4H-SiC, sulfur-vacancy pair (SC–VC), 4H polytype, charge +2, Cs symmetry, atom: the defect's S, with 4 Si as neighbours by r2SCAN -> largest wavenumber from the one-atom partial Hessian (rest of the lattice frozen) 406 1/cm, ν̃_E (intermediate-stiffness axis, all other atoms fixed) 402 1/cm, Einstein-oscillator wavenumber ν̃_E for one atom vibrating along its axis of smallest force constant in an otherwise rigid lattice 338 1/cm